r2SCAN meta-GGA gives a (100) slab of CuAuRb₂Te₂ (thickness ≈ 8 Å, indices referred to the ordered cell, K substituted for the outermost Rb) an absorptance of the freestanding film at 193 nm of 7.655 %.